Computed values

## initially bare β-Si3N4(10-10) surface at an adsorbed H coverage of 13.6 nm⁻², cell area 1.32 nm²
r2SCAN+rVV10 results
remark: a rebuilt layer, which a real surface needn't reach
initial-state mean Bader charge of the surface silicon atoms that go on to bond 1 added H: 3.13 e
mean net atomic charge (Bader) after modification, surface Si with 1 added H neighbors: 3.12 e
average initial length of the Si–N back bonds left unbroken by the modification, for surface Si atoms that bond to 1 added H: 1.698 Å
avg. Si-N back bond length, modified surface, intact bonds, surface Si with 1 added H: 1.736 Å

## originally adsorbate-free amorphous InGaZnO4 following an uptake of 7.7 HBr per nm², cell area 1.16 nm²
r2SCAN+rVV10 results
remark: a rebuilt layer, which a real surface needn't reach; one patch of a glass that a learned potential made
Bader charge before modification (mean), lifted surface Zn bonded to 2 added Br: 1.28 e
mean Bader charge on the modified surface, lifted Zn bonded to 2 added Br: 1.18 e
mean bond length before surface treatment for the retained back bonds to oxygen of a lifted surface zinc atom binding 2 added Br: 1.822 Å
average post-modification Zn–O bond distance over the unbroken backbonds of lifted surface Zn coordinated to 2 added Br: 2.087 Å